Simulation summary

RPBE ΔSCF on r²SCAN+rVV10 geometries predicts that a surface Ir atom (bonded to O and 9 Ir, and to In of the adsorbate; 1.2 Å below the adsorbate-free surface's top heavy atom; one of 3 alike) beside intact adsorbed InCl3 on Ir(111) slab with a p(2×2) array of O adatoms in threefold fcc positions (¼ monolayer) (surface concentration Γ = 0.98 nm⁻²) (remark: its lab check passed, but had no case like this; partly dissociated, with a bond stretched by over 18%) has an Ir 4f7/2 core-level binding energy relative to EF (calibrated against one experimental peak) of 60.64 eV and a ΔBE(Ir 4f7/2) vs. the substrate peak of -0.17 eV.